DFT results

| Crystal | Case | Theory | Remark | Result |
|---|---|---|---|---|
| the gas-phase reaction In(NHMe)3 → InH(NHMe)2 + HN=CH2 | - | r2SCAN-D4//PBE0-D3(BJ) | not checked against measurements | single-step barrier height in enthalpy at 298 K 146.3 kJ mol⁻¹ |
| the gas-phase reaction Si(NMe2)3(NEtMe) → Si(NHMe)(NMe2)3 + C2H4 | - | CCSD(T)//PBE0-D3(BJ) | not checked against measurements | single-step barrier height in enthalpy at 298 K 282.1 kJ mol⁻¹ |
| gas-phase reaction Ti(nPr)(OMe)3 → TiH(OMe)3 + propene | - | ωB97M(2)//PBE0-D3(BJ) | not checked against measurements | single-step barrier height in enthalpy at 298 K 142.8 kJ mol⁻¹ |
| gas-phase reaction Sn(tBu)(NMe2)3 → SnH(NMe2)3 + Me2C=CH2 | - | r2SCAN-D4//PBE0-D3(BJ) | not checked against measurements | single-step barrier height in enthalpy at 298 K 279.3 kJ mol⁻¹ |
| gas-phase reaction SbH2(NiPr2) → SbH + HNiPr2 | - | ωB97M(2)//PBE0-D3(BJ) | not checked against measurements; the products need a change of spin | single-step barrier height in enthalpy at 298 K 161.1 kJ mol⁻¹ |
| gas-phase reaction HfCl3(NHEt) → HfHCl3 + HN=CHMe | - | CCSD(T)//PBE0-D3(BJ) | not checked against measurements; the saddle lies below the separated products | single-step barrier height in enthalpy at 298 K 169.3 kJ mol⁻¹ |
| the gas-phase reaction Nb(NMe2)5 + H2O → Nb(NMe2)4(OH) + HNMe2 | - | PBE0-D3(BJ) | not checked against measurements; the reactants first form a complex; the barrier from the reactants' complex may be much higher | single-step enthalpy barrier at 298 K from separated reactants -8.5 kJ mol⁻¹; activation entropy ΔS‡ at 298 K and 1 bar, elementary step, referenced to the isolated reactants -163 J/(mol K) |
| gas-phase reaction Hf(N(CH3)2)3Cp + HOSiH2OSiH2OH → Hf(OSiH2OSiH2OH)(N(CH3)2)2Cp + HN(CH3)2 | second reactant: a molecular model of a pair of neighbouring silanols; surface modeled: silica | ωB97M-V//ωB97X-D3(BJ) | not checked against measurements; a proton relay through the neighboring OH wasn't searched, and can be far lower | Δ‡H at 298 K (singlet PES, referenced to separated reactants) -54.6 kJ mol⁻¹ |
| the gas-phase reaction SiH2I2 → SiHI + HI | - | CCSD(T)//ωB97M-V | not checked against measurements; the saddle lies below the separated products | single-step barrier height in enthalpy at 298 K 237.0 kJ mol⁻¹ |
| the gas-phase abstraction Ir(acac)(cod) + H → Ir(CH3C(O)CHC(CH2)O)(cod) + H2 | acac: acetylacetonate, cod: 1,5-cyclooctadiene | PBE0-D3(BJ)//ωB97X-D3(BJ) | the same calculation in ωB97M-V missed its lab check on activation energies | ΔH‡(298 K) relative to separated reactants on the doublet surface 14.4 kJ mol⁻¹ |
| the gas-phase reaction HfCp2(OtBu)2 → HfCp2(OH)(OtBu) + Me2C=CH2 | - | ωB97M(2)//PBE0-D3(BJ) | not checked against measurements | single-step barrier height in enthalpy at 298 K 250.2 kJ mol⁻¹ |
| silylation channel of the gas-phase GeH4 + Si2H6 reaction leading to GeH3SiH3 + SiH4 | - | PBE0-D3(BJ)//ωB97X-D3(BJ) | not checked against measurements | Δ‡H at 298 K (singlet PES, referenced to separated reactants) 273.9 kJ mol⁻¹ |
| the gas-phase reaction SiCl3(CH2CH2CH3) + HOSiH2OSiH2OH → SiCl2(CH2CH2CH3)(OSiH2OSiH2OH) + HCl | path: proton relay through the neighboring OH; second reactant: a molecular model of a pair of neighbouring silanols; surface modeled: silica | r2SCAN-D4//ωB97X-D3(BJ) | not checked against measurements; the direct proton transfer may be lower; part of the path wasn't followed, so the barrier may be higher | Δ‡H at 298 K (singlet PES, referenced to separated reactants) 49.5 kJ mol⁻¹ |
| gas-phase reaction SbH2(OEt) → SbH3 + MeCHO | - | ωB97M(2)//PBE0-D3(BJ) | not checked against measurements | single-step barrier height in enthalpy at 298 K 230.1 kJ mol⁻¹ |
| the gas-phase reaction CoCp(C2H4)2 + NH3 → Co(NH2)(C2H4)2 + CpH | - | PBE0-D3(BJ)//ωB97M-V | not checked against measurements; the products need a change of spin; the barrier from the reactants' complex may be much higher | single-step enthalpy barrier at 298 K from separated reactants 163.9 kJ mol⁻¹ |
| gas-phase reaction GeH3Ph → GeH2 + C6H6 | - | ωB97M(2)//PBE0-D3(BJ) | not checked against measurements | single-step barrier height in enthalpy at 298 K 242.9 kJ mol⁻¹ |
| AlCl3 + SiCl3 → AlCl2 + SiCl4 (abstraction, gas phase) | - | PW6B95-D3(BJ)//ωB97X-D3(BJ) | the same calculation in ωB97M-V missed its lab check on activation energies | ΔH‡(298 K) relative to separated reactants on the doublet surface 29.6 kJ mol⁻¹ |
| gas-phase reaction RuCpEt(CO)2 + H2O → RuEt(OH)(CO)2 + CpH | - | CCSD(T)//PBE0-D3(BJ) | not checked against measurements; the saddle lies below the separated products; the barrier from the reactants' complex may be much higher | single-step enthalpy barrier at 298 K from separated reactants 148.3 kJ mol⁻¹ |
| gas-phase protolysis Rh(cod)Cp + HI → Rh(cod)I + CpH | cod: 1,5-cyclooctadiene | r2SCAN-D4//ωB97X-D3(BJ) | the same calculation in ωB97M-V missed its lab check on activation energies; the saddle lies below the separated products | Δ‡H at 298 K (singlet PES, referenced to separated reactants) 24.8 kJ mol⁻¹ |
| the gas-phase reaction V(NtBu)(OtBu)3 → V(NtBu)(OH)(OtBu)2 + Me2C=CH2 | - | ωB97M-V//PBE0-D3(BJ) | not checked against measurements | single-step barrier height in enthalpy at 298 K 220.5 kJ mol⁻¹; ΔG^‡ for one step at 298 K, 1 bar 212 kJ mol⁻¹; ΔG^‡ for one step at 500 K, 1 bar 208 kJ mol⁻¹; ΔG^‡ for one step at 700 K, 1 bar 203 kJ mol⁻¹ |
| gas-phase reaction SiF3N(CH3)2 → CH3NCH2 + SiHF3 | - | ωB97M(2)//PBE0-D3(BJ) | the same calculation in ωB97M-V missed its lab check on main-group barriers | activation enthalpy of an individual reaction step at 298 K 332.1 kJ mol⁻¹ |
| gas-phase reaction cyclo[CH2CH2CH2CH2CH2CH2] → cyclo[CH2CH2CH2CH2CHCH] + H2 | - | optB88-vdW//ωB97M-V | the same calculation in ωB97M-V missed its lab check on main-group barriers | activation enthalpy of an individual reaction step at 298 K 460.3 kJ mol⁻¹ |
| gas-phase reaction SbMe3 + H2O → SbMe2(OH) + CH4 | - | PBE0-D3(BJ) | not checked against measurements; the barrier from the reactants' complex may be much higher | single-step enthalpy barrier at 298 K from separated reactants 166.7 kJ mol⁻¹; activation entropy ΔS‡ at 298 K and 1 bar, elementary step, referenced to the isolated reactants -143 J/(mol K) |
| vapor-phase conversion of IrCl(CO)3 into IrH(OH)Cl(CO)3 via H2O oxidative addition | - | r2SCAN-D4//ωB97X-D3(BJ) | the same calculation in ωB97M-V missed its lab check on activation energies | Δ‡H at 298 K (singlet PES, referenced to separated reactants) 158.5 kJ mol⁻¹ |
| gas-phase reaction Zr(iPr)4 → ZrH(iPr)3 + propene | - | ωB97M(2)//ωB97M-V | not checked against measurements; the saddle lies below the separated products | single-step barrier height in enthalpy at 298 K 98.3 kJ mol⁻¹ |
| the gas-phase reaction Sc(OEt)3 → Sc(OH)(OEt)2 + C2H4 | - | CCSD(T)//PBE0-D3(BJ) | not checked against measurements | single-step barrier height in enthalpy at 298 K 282.2 kJ mol⁻¹ |
| the gas-phase abstraction ZrF4 + SiH3 → ZrF3 + SiH3F | - | r2SCAN-D4//ωB97X-D3(BJ) | the same calculation in ωB97M-V missed its lab check on activation energies; the saddle lies below the separated products | ΔH‡(298 K) relative to separated reactants on the doublet surface 28.9 kJ mol⁻¹ |
| gas-phase reaction InCl2(NEtMe) → InCl2(NHMe) + C2H4 | - | ωB97M-V | not checked against measurements | single-step barrier height in enthalpy at 298 K 280.3 kJ mol⁻¹; ΔG^‡ for one step at 298 K, 1 bar 279 kJ mol⁻¹; ΔG^‡ for one step at 500 K, 1 bar 278 kJ mol⁻¹; ΔG^‡ for one step at 700 K, 1 bar 278 kJ mol⁻¹; entropy of activation at 298 K and 1 bar (one step) 5 J/(mol K) |
| gas-phase reaction TiCl4 + NH3 → TiCl3(NH2) + HCl | - | CCSD(T)//PBE0-D3(BJ) | not checked against measurements; the barrier from the reactants' complex may be much higher | single-step enthalpy barrier at 298 K from separated reactants 82.2 kJ mol⁻¹ |
| gas-phase reaction RhHI2 → RhI + HI | - | r2SCAN-D4//PBE0-D3(BJ) | not checked against measurements; the saddle lies below the separated products; a ground state's spin is unsure; the program warned about an electronic state; the products need a change of spin | single-step barrier height in enthalpy at 298 K 138.7 kJ mol⁻¹ |
| vapor-phase conversion of Ni(CO)3 into NiH(CH3O)(CO)3 via CH3OH oxidative addition | - | PW6B95-D3(BJ)//ωB97X-D3(BJ) | the same calculation in ωB97M-V missed its lab check on activation energies; a far lower saddle may exist | Δ‡H at 298 K (singlet PES, referenced to separated reactants) 180.8 kJ mol⁻¹ |
| the gas-phase silylation BCl3 + SiHCl3 → BCl2SiCl3 + HCl | - | ωB97M-V//ωB97X-D3(BJ) | not checked against measurements | Δ‡H at 298 K (singlet PES, referenced to separated reactants) 194.7 kJ mol⁻¹ |